DFT results

Crystal, Space group, System, Theory, Remark, Result, experiment
In2SeS, R3m, "sheet, 3 layers", PBE+D3(BJ), doubtful, ionization potential (IP) 6.0 eV, -
Na2TeO3, No. 147, -, PBEsol, -, volumetric mass density 4.079 g/cm3; mean nearest-neighbour distance 2.067 Å; a 5.772 Å; unit-cell parameter c 6.253 Å; average distance between Na and its 6 nearest neighbours 2.515 Å, -
Sc4InN5(110) slab, No. 139, film 6.8 angstroms in thickness, WC, -, ionization potential (IP) 3.6 eV, -
Al4As3Sb, No. 6, -, PBE, -, a 4.136 Å; lattice parameter b 8.288 Å; unit-cell parameter c 5.842 Å; volumetric mass density 3.768 g/cm3; mean nearest-neighbour distance 2.508 Å; average distance between Sb and its 4 nearest neighbours 2.646 Å, -
YAlO3(11-20) slab, No. 167, film 5.3 angstroms in thickness, r2SCAN, -, CBM depth below vacuum 1.9 eV, -
β-Si3N4, P63/m, "Ga substituting for Si, 1 in 12", PBEsol, -, a 7.681 Å; unit-cell parameter c 2.930 Å; average of the 4 shortest interatomic distances from the doping site 1.871 Å; relative change in mean atomic volume 2.193 %, -
monoclinic ZrO2(010) slab, -, film 5.2 angstroms in thickness, PBEsol, -, mean nearest-neighbour distance 1.973 Å; slab thickness between the outermost nuclei 4.141 Å; closest atom–atom distance 1.925 Å, -
SiGe, No. 1, "neutral missing Si atom (v_Si) (site 4 of 5), calculated in a cell of 30 atoms", GFN1-xTB (tight binding), -, theoretical largest energy gap near the Fermi level 0.208 eV; theoretical HOMO-LUMO energy gap ΔEHL 0.000 eV, "Si0.5Ge0.5 (alloy, amorphous): optical gap 1.43 eV (film, hydrogenated a-Si,Ge:H, about 50 at.% Ge, magnetron sputtered, Tauc plot)"